Simulation summary

Compound  Symmetry  Method  Remark  Highest Γ-point phonon frequency [cm^-1]
YTaAs  I4/mmm, tetragonal  DFT-HSE06  without LO-TO splitting  223